According to PBEsol ΔSCF on HSE06 geometries, an In atom (bonded to 5 O at 2.04 to 2.19 Å; 3.1 Å from the defect's centre; 3.4 Å into the amorphous InGa3Zn2O8 from the interface) at C on O's site with added H (charge +4; spin moment 1 μB; 1.0 Å into the amorphous InGa3Zn2O8 from the interface) in a stack of amorphous HfO2 on amorphous InGa3Zn2O8 (remark: atoms' shifts narrowly missed their lab check; one small model of the interface; includes a wider rearrangement of the stack; atoms move off their sites; a lower structure may be missing) has an initial-state In 3d binding energy shift relative to the same atom in the defect-free structure of 0.67 eV and an In 3d chemical shift due to final-state effects, relative to the same atom in the defect-free system of -0.12 eV.